Simulation summary

Task: estimate the r2SCAN on HSE06 geometries result for the Be_C–Sn_C complex in diamond (C) (charge +1, spin 1/2, about Cs symmetry, nucleus: C with 4 C at 1.52 to 1.56 Å, 1.52 Å from the atom with the most spin, mean of 2 alike) (remark: in a test radical the isotropic part was over 25% off the all-electron value).
Answer: isotropic HFCC for ¹³C -5.35 MHz and dipolar part of the ¹³C hyperfine interaction, (A∥ − A_iso)/2 2.69 MHz

Task: estimate the DD-PBE0 on HSE06 geometries result for Be_C in 4H-SiC (4H polytype, charge -1, spin 1/2, on the quasi-cubic site of C, about Cs symmetry, nucleus: C with 4 Si at 1.86 to 1.90 Å, 3.19 Å from the atom with the most spin, mean of 2 alike).
Answer: isotropic HFCC for ¹³C 3.09 MHz, dipolar part of the ¹³C hyperfine interaction, (A∥ − A_iso)/2 1.83 MHz and spin density integrated over the atom's Voronoi cell 0.014 electrons